{"formula": "TiMnTe8", "sg": "P422", "xc": "DFT (PBEsol)", "V/N [Å3/atom]": 27.6}